Computed values

With HISS, we obtain for an oxygen–zinc divacancy (V_O–V_Zn) in IGZO (InGaZnO4) (space group P2/m) (no cation disorder, O site with first shell of 2 Ga + 2 Zn at mean distance 1.99 Å, net spin moment 1 μB in charge state +1 and 0 μB in charge state 0) (remark: one charge is never the lowest (negative U)) a generalised configuration coordinate offset ΔQ between the +1 and 0 charge states of 2.85 amu^½ Å and a largest atomic displacement between the +1 and 0 charge states of 0.12 Å.
With DD-r2SCAN, we obtain for Cr on Ga's site in beta-Ga2O3 (space group C2/m) (on the Ga site with 4 O neighbours at a mean 1.84 Å, net spin 0 μB at charge +3 and 1 μB at charge +2) a generalised configuration coordinate offset ΔQ between the +3 and +2 charge states of 2.18 amu^½ Å and a largest atomic displacement between the +3 and +2 charge states of 0.15 Å.
Calculations on substitutional Sr on the Hf site (Sr_Hf) in m-hafnium dioxide (μ_tot(q = +2) = 2 μB, μ_tot(q = +1) = 1 μB, q = +2 in a metastable atomic configuration) with HISS yield a generalised configuration coordinate offset ΔQ between the +2 and +1 charge states of 3.70 amu^½ Å and a largest atomic displacement between the +2 and +1 charge states of 0.17 Å.
With r2SCAN, we obtain for substitutional Ru on the Zr site (Ru_Zr) in baddeleyite (zirconium oxide) (total spin moment of 2 μB in the 0 charge state and 1 μB in the -1 charge state) a generalised configuration coordinate offset ΔQ between the 0 and -1 charge states of 1.27 amu^½ Å and a largest atomic displacement between the 0 and -1 charge states of 0.11 Å.